Simulation summary

Q: What does PBEsol on HSE06 geometries give for Ni incorporated on the Ti sublattice in anatase TiO2 (charge -1, spin 1/2, about D2d symmetry, nucleus: Ti with 6 O at 1.93 to 2.03 Å, 2.99 Å from the atom with the most spin, mean of 4 alike) (remark: not checked against measurements)?
A: The ⁴⁷Ti QCC is -4.83 MHz.